When NaDyS2 (R-3m) ((11-20) in-plane biaxial strain of +2%) is calculated with MACE-MPA-0 (machine-learned potential), the strain energy per atom is 4.955 meV/atom and the mean biaxial stress (tension positive) is 1.672 GPa.